First-principles data

Crystal  Symmetry  Case  Method  Near-Fermi-level density of states (DOS, window half-width ≈ 0.4 eV) [states/eV per atom]
Pt5PdGe2Si  Cm  -  PBEsol  0.216
Pt₉AgCu₂  P4/mmm  substitutional In on the Ag site, 1 in 4  r²SCAN+SOC  0.829
Ru₅Pt₇  Cm  neutral Pt-site vacancy (site 1 of 7), 36-atom cell  r2SCAN  0.983
Sr₂AgGa₃Al₄  P-4m2  substitutional Cd on the Ag site, 1 in 4  PBEsol  0.258